{"formula": "AlF3", "sg": "P4/nmm", "measured": "AlF3 (R-3c): band gap 11.0 eV (approximate value)", "xc": "HSE", "computed minimum direct band gap [eV]": 10.03}
{"formula": "Mg5Ga6O14", "sg": "Pmma", "xc": "HSE", "computed minimum direct band gap [eV]": 3.90, "computed SOC-corrected band gap [eV]": 3.89}
{"formula": "GaLiSi7P2", "sg": "P3m1", "xc": "HSE", "computed minimum direct band gap [eV]": 0.43, "D_calc [g/cm³]": 2.54, "energy relative to competing phases [meV atom⁻¹]": 72}
{"formula": "In3GeP3F19Cl", "sg": "P1", "xc": "r²SCAN", "computed minimum direct band gap [eV]": 4.34}
{"formula": "SF7B", "sg": "P3_1", "xc": "HSE06+D3", "computed minimum direct band gap [eV]": 7.95, "D_calc [g/cm³]": 2.06, "energy relative to competing phases [meV atom⁻¹]": 9}
{"formula": "Cs4B6Sb11", "sg": "F23", "xc": "HSE", "computed minimum direct band gap [eV]": 1.12, "D_calc [g/cm³]": 4.17, "energy relative to competing phases [meV atom⁻¹]": 1}
{"formula": "Nb2TiO6", "sg": "P4_2/mnm", "xc": "HSE", "computed minimum direct band gap [eV]": 0.63}
{"formula": "γ-Mg2GeO4", "measured": "Mg2GeO4 (spinel, Fd-3m): optical gap 5.1 eV (film, spectroscopic ellipsometry)", "xc": "HSE", "computed minimum direct band gap [eV]": 5.22}